{"formula": "zinc-blende GaP", "sg": "F-43m", "case": "vacancy of Ga next to a vacancy of P, charge +2, spin 1, about Cs symmetry, nucleus: P with 3 Ga at 2.35 to 2.36 Å, with the most spin", "xc": "DD-PBE0 on HSE06 geometries", "remark": "the isotropic part lacks core polarization", "isotropic component of the phosphorus-31 hyperfine tensor [MHz]": 203, "dipolar ³¹P hyperfine coupling T (A∥ = A_iso + 2T) [MHz]": 85.3}